DFT results

[r2SCAN, of the electrons alone, at long wavelengths] cubic Cs2 F6 Li1 Tl1 in Fm-3m, #225: RI = 1.581, double refraction = 0.000
[r2SCAN+rVV10] monoclinic Br5 Na1 Sn2 in P21/m, #11: crystal density = 4.20 g/cm³, energy relative to the most stable decomposition products = 44 meV/atom, cohesive energy per atom = 2.96 eV atom⁻¹